DFT results

PBEsol on HSE06 geometries predicts that the N_O–N_O complex in o-hafnium dioxide [Pca21] (charge +1, spin 1/2, on the O site with 3 Hf at a mean 2.10 Å and the O site with 3 Hf at a mean 2.10 Å, about C1 symmetry, nucleus: Hf with 6 O at 2.04 to 2.25 Å and 1 N at 2.35 Å, 3.2 Å from the atom with the most spin) (remark: the electron may be partly the host's own) has an atomic spin population (Voronoi partitioning) of 0.038 electrons.
PBEsol on HSE06 geometries predicts that the Ga_Si–F_i complex in 4H-silicon carbide [P63mc] (4H polytype, charge -1, spin 1/2, on the hexagonal site of Si, about C1 symmetry, nucleus: F with 2 Si at 1.79 to 1.97 Å and 1 Ga at 1.95 Å, part of the defect, 2.25 Å from the atom with the most spin) (remark: this charge is never the stable one) has an atomic spin population (Voronoi partitioning) of 0.057 electrons.
r²SCAN on HSE06 geometries gives F on O's site next to Ga on Hf's site in HfZrO4 [Pc] (polar orthorhombic phase, Hf and Zr in alternate (001) planes, charge -1, spin 1/2, on the O site with 2 Hf and 1 Zr at a mean 2.11 Å, about C1 symmetry, nucleus: Zr with 7 O at 2.01 to 2.30 Å, 3.45 Å from the atom with the most spin) (remark: this charge is never the stable one) an atomic spin population (Voronoi partitioning) of 0.011 electrons.